Computed values

- hexagonal KMgAs (space group P6$_3$/mmc): HSEsol E$_f$ -0.64 eV/atom
- cubic RbAuF$_3$ (space group Pm$\bar{3}$m): r²SCAN V/N 17.4 Å3/atom